Computed values

r2SCAN run on tetragonal ZnNiCoF₆ (No. 102) finished: maximum local spin moment = 2.760 μ_B
PBE run on hexagonal Co₁₂Lu₂As₇ (No. 174) finished: maximum local spin moment = 0.930 μ_B
PBE+U run on tetragonal CrMg₃O₄F (No. 140) finished: maximum local spin moment = 2.790 μ_B
PBE+U run on Pb3Cr2O7 (Cmc21) finished: maximum local spin moment = 2.910 μ_B
rSCAN run on orthorhombic V₂HfO₆ (No. 21), spins antiparallel between neighbouring (110) planes finished: maximum local spin moment = 0.605 μ_B
r2SCAN run on rhombohedral VCa₃NaO₆ (No. 167) finished: maximum local spin moment = 0.000 μ_B
LDA run on Fe3Co2Ni (P4/mmm), +3% uniaxial strain along [001], other dimensions held finished: maximum local spin moment = 2.597 μ_B, E_strained − E_unstrained = 7.320 meV/atom, σ_uniaxial (tensile > 0) = 7.350 GPa
LDA run on GeCrTe₃, freestanding sheet finished: maximum local spin moment = 2.774 μ_B